Calculated properties

| compound | space group | system | functional | remark | result |
|---|---|---|---|---|---|
| Al3AsSb2 | P63mc, No. 186 | - | r2SCAN | - | lattice parameter a 4.238 Å; c lattice constant 20.99 Å |
| Cd2GeSiP4 | I-4 | Hg substituting for Cd (site 2 of 2), 1 in 10 | r2SCAN | - | lattice parameter a 5.722 Å; c lattice constant 10.66 Å; ⟨d_NN⟩ (dopant site, 4-fold coordination) 2.563 Å; lattice volume change on a per-atom basis -0.033 % |
| monoclinic Ag2CO3 | - | substitutional Be impurity at the C site, substituted fraction x = 1/6 | r2SCAN | - | lattice parameter a 3.218 Å; b 9.709 Å; c lattice constant 4.863 Å; ⟨d_NN⟩ (dopant site, 3-fold coordination) 1.533 Å; lattice volume change on a per-atom basis 0.827 % |
| Hf4N3 | R3m | - | PBEsol | - | lattice parameter a 3.160 Å; c lattice constant 31.38 Å |
| AlInB4N6 | P3m1, No. 156 | substitutional Ga impurity at the Al site, substituted fraction x = 1/4 | r2SCAN | - | lattice parameter a 2.805 Å; c lattice constant 14.23 Å; ⟨d_NN⟩ (dopant site, 4-fold coordination) 1.855 Å; lattice volume change on a per-atom basis 0.377 % |
| Mg5Rh4Bi | P4/mmm | Pt substituting for Rh (14-fold site), 1 in 16 | r2SCAN | - | lattice parameter a 3.190 Å; c lattice constant 16.61 Å; ⟨d_NN⟩ (dopant site, 14-fold coordination) 2.895 Å; lattice volume change on a per-atom basis 0.139 % |
| CuSiO3 | Pmma | Sn substituting for Si, 12.5% Sn | r2SCAN+rVV10 | not the ground state | lattice parameter a 8.312 Å; b 2.872 Å; c lattice constant 4.765 Å; ⟨d_NN⟩ (dopant site, 4-fold coordination) 1.945 Å; lattice volume change on a per-atom basis 1.524 % |
| Mg-Rh-Ag compound Mg3RhAg2 | P-3m1, No. 164 | - | r2SCAN | - | lattice parameter a 4.547 Å; c lattice constant 11.21 Å; crystallographic density D_x 6.480 g/cc; mean distance to the closest neighbouring atom 2.741 Å; minimum distance between any two atoms 2.707 Å |